Simulation summary

Crystal	Symmetry	Functional	Volume-normalised absorption cross-section of a small spherical particle in water over 400–700 nm [μm²/μm³]	Volume-normalised absorption cross-section of a small spherical particle in water over 700–1350 nm [μm²/μm³]
CeIr$_2$B$_2$C	I4/mmm, No. 139	r2SCAN meta-GGA	14	4.4
Ti$_2$Rh$_5$Sn	Pbam, No. 55	r2SCAN meta-GGA	6.5	2.6
Y$_6$CSe$_3$S$_2$	C2/m, No. 12	r2SCAN meta-GGA	26	13
La$_2$Pd$_5$Cu$_5$	Pmmm, No. 47	r2SCAN meta-GGA	17	4.3
Ca$_2$CuN$_2$	I4/mmm, No. 139	r2SCAN meta-GGA	7.5	11
Sr3Ga5	Cmcm	r2SCAN meta-GGA	11	4.3
Sc$_2$Pt$_4$SnSi	Amm2, No. 38	r2SCAN meta-GGA	12	5.6
PdSc$_6$Se$_3$S$_2$	C2/m, No. 12	r2SCAN meta-GGA	30	9.5